DFT results

RPBE//r2SCAN+rVV10 gives the etch step (*Si)2SiF2 → the surface without it + SiF2(g) (SiF2 leaving; once the site has reacted with 1 F2) on Si(111) capped by a monolayer of F, one on each topmost Si (1.15 nm² cell) (remark: r2SCAN+rVV10 missed its lab check on barriers; a lower path may exist; an adsorbed atom starts beneath the surface) an activation barrier of 1.79 eV.

r2SCAN+rVV10 predicts that the etch step (*O)2SnF2 + HF(g) + H2O(g) → (*O)SnF3···*OH + H2O(g) (HF adding across the Sn-O back bond, with H2O as the proton's relay; once the site has reacted with 1 HF; Sn in place of the reacting Si atom; the site also has a dative bond to *OH) on α-cristobalite SiO$_2$(101) slab terminated by 4.9 single Si–OH groups per nm² of surface (1.63 nm² cell) (remark: this method missed its lab check on barriers; a barrierless path may exist; a higher saddle may lie on the way; the saddle covers only a later part of the step) has an activation energy E$_a$ referenced to the path's starting point of 0.38 eV, an E$_{TS}$ (relative to separated reactants) of -1.50 eV and an overall reaction barrier, taken as the greatest climb from any state to a later one on the energy profile including desorption of 0.99 eV.